DFT results

- Bi₂In₉Mg (space group P4/mmm): r²SCAN imaginary dielectric function ε_2 (interband only) at 0.5 eV 194, imaginary dielectric function ε_2 (interband only) at 0.75 eV 133, imaginary dielectric function ε_2 (interband only) at 1 eV 80, imaginary dielectric function ε_2 (interband only) at 1.25 eV 54, imaginary dielectric function ε_2 (interband only) at 1.5 eV 37, imaginary dielectric function ε_2 (interband only) at 2 eV 21
- InPd₂Pt₉ (space group P4/mmm): r²SCAN imaginary dielectric function ε_2 (interband only) at 3 eV 11, imaginary dielectric function ε_2 (interband only) at 5 eV 4.6